First-principles data

Crystal, Functional, Ge-C distance to the leaving ligand in the reactant [Å], Total Wiberg-Mayer bond order to the leaving ligand, Relaxed force constant of the bond that breaks [N/m], Bader charge on the leaving ligand in the reactant [e], Electronic dissociation energy to unrelaxed fragments [kJ/mol]
the gas-phase reaction GeH3(iPr) → GeH3 + iPr, PBE0-D3(BJ), 1.962, 0.92, 244, -0.32, 335
gas-phase reaction GePh4 → GePh3 + Ph, PBE0-D3(BJ), 1.944, 0.88, 267, -0.41, 392
gas-phase reaction GeH3Ph → GeH3 + Ph, PBE0-D3(BJ), 1.939, 0.93, 275, -0.39, 378
gas-phase reaction GeMe3(OH) → GeMe2(OH) + Me, PBE0-D3(BJ), 1.946, 0.88, 259, -0.39, 374